Simulation summary

SnIrRuMg (F-43m)
functional: PET-OMat-S (machine-learned potential)
remark: without LO-TO splitting
highest zone-center phonon frequency: 294 cm-1

Al3Ag2Sr (P6/mmm), lattice fixed to that of SrPd2Al3
functional: HISS
remark: without LO-TO splitting
highest zone-center phonon frequency: 356 cm-1

TiSi (P4/mmm), lattice fixed to that of TiAl
functional: LDA
remark: without LO-TO splitting
highest zone-center phonon frequency: 280 cm-1

AlZnCuIr (I-4m2)
functional: optPBE-vdW
remark: without LO-TO splitting
highest zone-center phonon frequency: 279 cm-1

PbSi3CGe3 (Amm2), (010) plane strained biaxially by +2.25%
functional: HSE06
remark: without LO-TO splitting
highest zone-center phonon frequency: 628 cm-1

Cs3SO4F (P-43m)
functional: SevenNet-l3i5 (machine-learned potential)
remark: without LO-TO splitting
highest zone-center phonon frequency: 1015 cm-1

ordered Mg0.25Cd0.75S (I-42m)
functional: r2SCAN
remark: without LO-TO splitting
highest zone-center phonon frequency: 340 cm-1

Pd4InGaAl4 (C2/m), -1% uniaxial strain along [001]
functional: r2SCAN
remark: without LO-TO splitting
highest zone-center phonon frequency: 335 cm-1

CdNaPO4 (I-4)
functional: r2SCAN
remark: without LO-TO splitting
highest zone-center phonon frequency: 1017 cm-1

GaCuNb4 (I422)
functional: HISS
remark: without LO-TO splitting
highest zone-center phonon frequency: 294 cm-1

RhKS2 (P-3m1)
functional: rev-vdW-DF2
remark: without LO-TO splitting
highest zone-center phonon frequency: 324 cm-1

Mg2H2O3 (P-3m1), -3% uniaxial strain along [11-20]
functional: rVV10
remark: without LO-TO splitting
highest zone-center phonon frequency: 3744 cm-1

Cu5Si (Cmmm)
functional: r2SCAN
remark: without LO-TO splitting
highest zone-center phonon frequency: 282 cm-1

Cu2Hf (P6/mmm), (0001) plane strained biaxially by +1.5%
functional: PBEsol
remark: without LO-TO splitting
highest zone-center phonon frequency: 229 cm-1

Bi2O2S (P-3m1), -1% biaxial strain in the (0001) plane
functional: PBEsol
remark: without LO-TO splitting
highest zone-center phonon frequency: 376 cm-1

FrNbN2 (Fd-3m)
functional: r2SCAN
remark: without LO-TO splitting
highest zone-center phonon frequency: 1062 cm-1